Calculated properties

## Ti₄Al₃ (space group P6/mmm, #191), +3% shear strain between [1-100] and [0001]
DFT-PBEsol results
remark: without LO-TO splitting
highest zone-center phonon frequency: 500 cm-1

## HgSbP (space group Cm), -1.6% uniaxial strain along [010]
HSE12s results
computed band gap: 0.0 eV